DFT results

[DFT (PBE)] MgZn2-type Al2Hf, (10-10) face, 4.5 Å film: surface energy γ = 1.66 J m-2
[DFT (PBEsol)] EuZn2P2 (space group P-3m1), (11-20) surface, 8.0 Å film: surface energy γ = 0.91 J m-2
[PET-MAD-S 1.6 (machine-learned potential)] beta-silicon nitride, (0001) face, 4.4 Å film: surface energy γ = 3.12 J m-2 [expt.: Si3N4 (phase not stated): mean surface energy 1.8 J/m² (clean powder surface)]
[r2SCAN meta-GGA] ThHg2 (space group P63/mmc), (11-20) surface, 4.8 Å film: surface energy γ = 1.00 J m-2
[r2SCAN meta-GGA] B11 AgZr (space group P4/nmm), (1 1 0) face, 9.7 Å film: surface energy γ = 1.60 J m-2
[DFT (PBE)] AlScYN3 (space group P3m1), (11-20) face, 9.6 Å film: surface energy γ = 1.77 J m-2
[DFT (PBE)] ordered PtGe0.5Si0.5 (space group Pmma), (1 0 0) face, 7.5 Å film: surface energy γ = 0.61 J m-2
[DFT (PBEsol)] NiPdGe2 (space group P21/m), (0 1 0) face, 5.2 Å film: surface energy γ = 1.44 J m-2